formula; system; functional; remark; (+/-) CTL below the CBM [eV]
amorphous InGaZnO₄ with one O atom replaced by N; oxygen position formerly bound to one zinc atom at 2.16 Å and three indium atoms at 2.06, 2.21 and 2.24 Å; DFT (r2SCAN); "a learned potential made the glass; not checked against measurements, and a related check on crystals missed; the RPA puts such levels lower in energy; one site in one model; includes a lasting rearrangement of the glass"; 1.12